Formula	Space group	Functional	Remark	Conduction-band effective mass [mₑ]
InY2AlN4	No. 82	DFT (r2SCAN)	-	0.37
NaVCl6	No. 148	BEEF-vdW	doubtful	4.18
Rb3CO3F	P63/m	DFT (r2SCAN)	-	0.56
ordered Cd0.2Zn0.8S	No. 160	DFT (PBEsol)	-	0.16
KAuICl	R3m	DFT (r2SCAN)	-	0.58
Li3TaS4	No. 215	DFT (r2SCAN)	doubtful	1.86
Sr2ScTaO6	No. 148	DFT (r2SCAN)	-	0.68
RbAlSe2	No. 166	DFT (r2SCAN)	doubtful: two programs disagree under PBEsol	0.36